DFT results

polar orthorhombic HfO₂ (space group 29) with cation-site Ba at 6.25% and compensating O vacancies on 3.12% of the O sublattice (clamped to the polar phase's (001) plane at -2% biaxial strain, in its own lowest orientation, one quasi-random Hf30Ba2O62 cell) was studied in r²SCAN+rVV10, where its effective coordination number of Ba equals 6.7, its mean bond length of Ba equals 2.604 Å, its effective coordination number of Hf equals 6.5, its mean bond length of Hf equals 2.123 Å, its effective coordination number of O equals 3.2 and its mean bond length of O equals 2.124 Å.